Calculated properties

Compound, Symmetry, Case, Theory, Remark, Result
B20 MnSi, P213, "(001) surface, 11.2 Å film", PBEsol, -, mean distance to the nearest neighbour 2.299 Å; distance between the film's outermost nuclei 9.768 Å; shortest distance between two atoms 2.262 Å
CuPt-ordered InAlP2, R3m, "(11-20) surface, 6.0 Å film", PBEsol, -, mean distance to the nearest neighbour 2.388 Å; distance between the film's outermost nuclei 4.611 Å; shortest distance between two atoms 2.329 Å
GaAl4PAs4 (11-20), #160, 4.0 Å slab, PBE, -, mean distance to the nearest neighbour 2.387 Å; distance between the film's outermost nuclei 2.559 Å; shortest distance between two atoms 2.303 Å
CoCuSi2 (100), #31, 10.2 Å slab, PBE, -, mean distance to the nearest neighbour 2.262 Å; distance between the film's outermost nuclei 8.431 Å; shortest distance between two atoms 2.190 Å
hcp Cd, P63/mmc, "(0001) surface, 15.9 Å film", PBE, -, mean distance to the nearest neighbour 3.020 Å; distance between the film's outermost nuclei 14.36 Å; shortest distance between two atoms 3.020 Å
hcp Fe (0001), -, 5.7 Å slab, LDA, doubtful, mean distance to the nearest neighbour 2.305 Å; distance between the film's outermost nuclei 3.679 Å; shortest distance between two atoms 2.305 Å
ordered PbS0.5Se0.5 (11-20), #166, 6.4 Å slab, PBE, -, mean distance to the nearest neighbour 2.918 Å; distance between the film's outermost nuclei 4.287 Å; shortest distance between two atoms 2.869 Å
ZnTe, -, "film with its surfaces parallel to the (10-10) planes, about 7 Å thick, with selenium in place of the outermost tellurium", PBEsol, -, mean distance to the nearest neighbour 2.439 Å; height between the outermost atoms 4.712 Å; distance from a replaced site to the nearest atom of the rest of the film 2.341 Å
2H-VS2, -, "2D form, 2 ML", PBE+D3(BJ), -, mean distance to the nearest neighbour 2.349 Å; height between the outermost atoms 8.857 Å; mean spacing of the layers 5.862 Å
B19 MoPt (001), -, 9.8 Å slab, PBEsol, -, mean distance to the nearest neighbour 2.691 Å; distance between the film's outermost nuclei 7.918 Å; shortest distance between two atoms 2.675 Å
ordered WS0.25Se1.75, #8, "2D form, 1-layer", r2SCAN+D3(BJ), -, mean distance to the nearest neighbour 2.488 Å; height between the outermost atoms 3.377 Å; lattice constant a 6.570 Å
Pd (111), -, 15.7 Å slab, PBEsol, -, mean distance to the nearest neighbour 2.741 Å; distance between the film's outermost nuclei 13.43 Å; shortest distance between two atoms 2.739 Å